Calculated properties

Compound & Case & Method & Remark & ¹⁷O quadrupole coupling constant (C_Q) [MHz] \\
\hline
low-density a-InGaZnO4 (ρ = 5.24 g/cm³) & O atom (bonded to 1 In, 1 Ga and 2 Zn at 1.96 to 2.17 Å), defect-free, quenched sample 7 & r2SCAN with semicore states & such values missed their lab check; a learned potential made the glass & -1.43 \\